Simulation summary

| crystal | symmetry | case | method | remark | result |
|---|---|---|---|---|---|
| CaF2 | Fm-3m | La on Ca's site next to La on Ca's site, in its lowest form at each charge | HSE | the spin is unsure; the supercell may bias an open shell's anisotropy; not checked against measurements | thermodynamic transition level ε(+1/0) relative to the valence band maximum at a hydrostatic volumetric strain of -1.5% 7.981 eV; thermodynamic transition level ε(+1/0) relative to the valence band maximum at a hydrostatic volumetric strain of +1.5% 7.943 eV; defect level (+1/0) above Ev with -2% biaxial strain in the (001) plane, in the energetically preferred orientation 7.832 eV; defect level (+1/0) above Ev with +2% biaxial strain in the (001) plane, in the energetically preferred orientation 7.757 eV; thermodynamic transition level (+1/0) relative to the valence band maximum, uniaxial stress along [110] giving -1% strain, energetically preferred orientation 7.929 eV; thermodynamic transition level (+1/0) relative to the valence band maximum, uniaxial stress along [110] giving +1% strain, energetically preferred orientation 7.939 eV |
| ZnTe | F-43m | Ni on Zn's site, in its lowest form at each charge | HSE | not checked against measurements | thermodynamic transition level ε(0/-1) relative to the valence band maximum at a hydrostatic volumetric strain of -1.5% 1.009 eV; thermodynamic transition level ε(0/-1) relative to the valence band maximum at a hydrostatic volumetric strain of +1.5% 1.050 eV; defect level (0/-1) above Ev with -2% biaxial strain in the (001) plane, in the energetically preferred orientation 0.954 eV; defect level (0/-1) above Ev with +2% biaxial strain in the (001) plane, in the energetically preferred orientation 0.966 eV; thermodynamic transition level (0/-1) relative to the valence band maximum, uniaxial stress along [110] giving -1% strain, energetically preferred orientation 0.979 eV; thermodynamic transition level (0/-1) relative to the valence band maximum, uniaxial stress along [110] giving +1% strain, energetically preferred orientation 1.025 eV |
| diamond cubic Si | - | gold at a substitutional site adjacent to the hydrogen interstitial, energetically preferred configuration in each charge state | HSE | the spin is unsure | thermodynamic transition level ε(+1/0) relative to the valence band maximum at a hydrostatic volumetric strain of -1.5% 0.238 eV; thermodynamic transition level ε(+1/0) relative to the valence band maximum at a hydrostatic volumetric strain of +1.5% 0.240 eV; defect level (+1/0) above Ev with -2% biaxial strain in the (001) plane, in the energetically preferred orientation 0.240 eV; defect level (+1/0) above Ev with +2% biaxial strain in the (001) plane, in the energetically preferred orientation 0.216 eV; thermodynamic transition level (+1/0) relative to the valence band maximum, uniaxial stress along [110] giving -1% strain, energetically preferred orientation 0.212 eV; thermodynamic transition level (+1/0) relative to the valence band maximum, uniaxial stress along [110] giving +1% strain, energetically preferred orientation 0.233 eV |
| alpha-Al2O3 | - | silicon-for-aluminum substitution adjacent to a zirconium-for-aluminum substitution, energetically preferred configuration in each charge state | HSE | not checked against measurements | thermodynamic transition level ε(0/-2) relative to the valence band maximum at a hydrostatic volumetric strain of -1.5% 7.489 eV; thermodynamic transition level ε(0/-2) relative to the valence band maximum at a hydrostatic volumetric strain of +1.5% 7.250 eV; thermodynamic transition level ε(0/-2) relative to the valence band maximum under -2% biaxial strain in the (001) plane 7.734 eV; thermodynamic transition level ε(0/-2) relative to the valence band maximum under +2% biaxial strain in the (001) plane 6.798 eV; thermodynamic transition level (0/-2) relative to the valence band maximum, uniaxial stress along [100] giving -1% strain, energetically preferred orientation 7.431 eV; thermodynamic transition level (0/-2) relative to the valence band maximum, uniaxial stress along [100] giving +1% strain, energetically preferred orientation 7.266 eV |
| wurtzite AlN | P6_3mc, No. 186 | carbon-for-nitrogen substitution adjacent to a scandium-for-aluminum substitution, energetically preferred configuration in each charge state | HSE | the pair may not be bound; not checked against measurements | thermodynamic transition level ε(0/-1) relative to the valence band maximum at a hydrostatic volumetric strain of -1.5% 2.175 eV; thermodynamic transition level ε(0/-1) relative to the valence band maximum at a hydrostatic volumetric strain of +1.5% 2.147 eV; thermodynamic transition level ε(0/-1) relative to the valence band maximum under -2% biaxial strain in the (001) plane 2.354 eV; thermodynamic transition level ε(0/-1) relative to the valence band maximum under +2% biaxial strain in the (001) plane 1.963 eV; thermodynamic transition level (0/-1) relative to the valence band maximum, uniaxial stress along [100] giving -1% strain, energetically preferred orientation 2.199 eV; thermodynamic transition level (0/-1) relative to the valence band maximum, uniaxial stress along [100] giving +1% strain, energetically preferred orientation 2.123 eV |
| baddeleyite (ZrO2) | - | nitrogen-for-oxygen substitution adjacent to a tantalum-for-zirconium substitution, energetically preferred configuration in each charge state | HSE | the pair may not be bound; the supercell may bias an open shell's anisotropy; its two charges lie on unlike sites or axes; not checked against measurements | thermodynamic transition level ε(+3/0) relative to the valence band maximum at a hydrostatic volumetric strain of -1.5% 1.571 eV; thermodynamic transition level ε(+3/0) relative to the valence band maximum at a hydrostatic volumetric strain of +1.5% 1.616 eV; thermodynamic transition level ε(+3/0) relative to the valence band maximum under -2% biaxial strain in the (001) plane 1.655 eV; thermodynamic transition level ε(+3/0) relative to the valence band maximum under +2% biaxial strain in the (001) plane 1.612 eV; ε(+3/0) − E_VBM under [100] uniaxial stress at -1% strain 1.598 eV; ε(+3/0) − E_VBM under [100] uniaxial stress at +1% strain 1.580 eV |